DFT results

optB88-vdW//r²SCAN+rVV10 gives (ethylcyclopentadienyl)(pyrrolyl)ruthenium adsorbed on a full inhibitor layer of butanethiol (bound by BuSH → C4H9S* + ½ H2; 5.6 per nm²) on bare TiN(100) (1.78 nm² cell) (remark: not checked against measurements; its electronic state is in doubt; the reference layer relaxed to a lower form) a molecular adsorption energy (negative if bound) of -0.60 eV. transition-state theory on r²SCAN+rVV10 gives the reaction O-H* + NiCp2 → O-Ni(C5H5)* + CpH (NiCp2 = bis(cyclopentadienyl)nickel) on amorphous SiO$_{2}$ with a methylated surface, used as a model of SiOCH, having 2.8 Si-CH$_{3}$ and 1.4 OH per square nanometer (10 Pa gas pressure, 1.45 nm² cell) (remark: this method missed its lab check on sticking probabilities; one patch of a glass that a learned potential made; the slab may have a lower form) a base-10 logarithm of the per-site net rate in s⁻¹ at 150 °C, assuming no competing reactions of -2.9, a base-10 logarithm of the per-site net rate in s⁻¹ at 250 °C, assuming no competing reactions of -2.4, a base-10 logarithm of the per-site net rate in s⁻¹ at 350 °C, assuming no competing reactions of -2.1 and a base-10 logarithm of the per-site net rate in s⁻¹ at 450 °C, assuming no competing reactions of -1.8.